| crystal | case | theory | remark | a_iso(⁶⁷Zn) [MHz] | Zn-67 anisotropic HFCC A_dip (A∥ = A_iso + 2A_dip) [MHz] |
|---|---|---|---|---|---|
| B4 ZnO | Ga_{Zn}-Ag_{Zn} associate, charge +1, spin 1/2, about C1 symmetry, nucleus: Zn with 4 O at 1.96 to 1.99 Å, 3.07 Å from the atom with the most spin | DD-PBE0 on HSE06 geometries | the isotropic part lacks core polarization | -5.59 | 0.81 |